Computed values

Formula  Case  Functional  Remark  IAO atomic charge of silicon in the electronic ground state [e]
SiO2/4H-SiC(11-20)  Si atom (bonded to 2 O at 1.64 to 1.68 Å, 1 C at 1.94 Å and 1 Si at 2.52 Å; 1.5 Å from the defect's centre; 0.9 Å into the amorphous SiO2 from the interface) at an O vacancy (charge 0; 2.2 Å into the amorphous SiO2 from the interface) in a stack  DFT-HSE06  one small model of the interface  1.15